DFT results

| Crystal | Symmetry | Method | Result |
|---|---|---|---|
| Ti3V10O16 | R-3m | r²SCAN+U, by a search for non-collinear orders | M_tot (noncollinear) 0.00 μB per formula unit |
| monoclinic Zr2SnO6 | P21/c | r²SCAN+rVV10 | volume 12 Å^3/atom |